- (110) surface of tungsten, initially bare, with 28.3 hydrogen atoms added per square nanometer, recoil ejection of H from the surface, outermost H atom with 1 H-W bond to the surface, recoil along the outward surface normal, 0.85 nm² cell, 0 K: r²SCAN molecular dynamics (remark: not checked against measurements) est. post-escape outward K.E. of H (recoil energy 2.563 eV) 0.08 eV, est. post-escape outward K.E. of H (recoil energy 3.762 eV) 1.28 eV